We ran r2SCAN on Co5Pt4Ni4 (#87) and found that its ΔE_f is -0.10 eV per atom.